The (100) face of BCU (Cmcm) (3.6 Å thick) was studied in MACE-MPA-0 (machine-learned potential), where its surface energy equals 2.09 J/m². Within HSE06, the (100) face of O₄TiZr (P-42₁m) (4.7 Å thick) (remark: doubtful: it includes the strain energy of another functional's geometry) is found to have a surface energy of 0.89 J/m². Within HSE06, the (11-20) face of Au₂Bi₂InSb (R3m) (4.7 Å thick) (remark: doubtful: it includes the strain energy of another functional's geometry) is found to have a surface energy of 0.34 J/m². The (010) surface of Pd3Te2 (Ibam) (21.9 Å film) was studied in PET-OMat-S (machine-learned potential), where its surface energy equals 0.27 J/m². The (001) surface of Ba2AgO4 (I4/mmm) (12.9 Å film) was studied in MS-PBEl (remark: doubtful: it includes the strain energy of another functional's geometry), where its surface energy equals 0.36 J/m². Within PBEsol, the (100) face of Al₃As₂P (I-4m2) (4.0 Å thick) is found to have a surface energy of 0.71 J/m². The (11-20) surface of Mn4GaC2As (P-6m2) (4.4 Å film) was studied in LDA (remark: doubtful: it includes the strain energy of another functional's geometry), where its surface energy equals 2.41 J/m². The (0001) face of Co₂GaGe₂ (P-3m1) (9.4 Å thick) was studied in WC (remark: doubtful: it includes the strain energy of another functional's geometry), where its surface energy equals 1.25 J/m². The (010) surface of K2PbSeTe (P21/m) (9.0 Å film) was studied in PET-MAD-S 1.6 (machine-learned potential), where its surface energy equals 0.18 J/m². Within PBEsol, the (10-10) face of MoSiTi (P-62m) (17.8 Å thick) is found to have a surface energy of 2.60 J/m². The (010) face of Mg₂SiZn (Amm2) (5.8 Å thick) was studied in HSE06 (remark: doubtful: it includes the strain energy of another functional's geometry), where its surface energy equals 0.95 J/m². The (100) surface of Fe2PtNi (I-4m2) (5.5 Å film) was studied in PBEsol, where its surface energy equals 2.57 J/m². Within PBEsol, the (010) face of AgCl₃Mg (P2₁/m) (13.0 Å thick) is found to have a surface energy of 0.23 J/m². The (0001) surface of Ti3Nb2Al2 (R-3m) (6.7 Å film) was studied in r2SCAN, where its surface energy equals 2.42 J/m². The (11-20) face of HgSe₄Zn₃ (P3m1) (10.1 Å thick) was studied in HISS (remark: doubtful: it includes the strain energy of another functional's geometry), where its surface energy equals 0.26 J/m². The (0001) face of Co₄Ni₃ (P6₃/m) (9.9 Å thick) was studied in r2SCAN, where its surface energy equals 2.25 J/m².